Computed values

Ti₂VO₅ [C2/c], Pb_Ti, 1 of 8 replaced; HSE; theoretical largest eigenvalue gap in the neighborhood of the Fermi level 0.791 eV; theoretical occupied-unoccupied gap 0.791 eV; net spin magnetization integrated over the cell 10 Bohr magnetons; largest local spin magnetic moment μ_spin 2.082 Bohr magnetons
SrAl₂Te₄ [I422], neutral V_Sr, calculated in a cell of 28 atoms; HSE; theoretical largest eigenvalue gap in the neighborhood of the Fermi level 2.104 eV; theoretical occupied-unoccupied gap 0.000 eV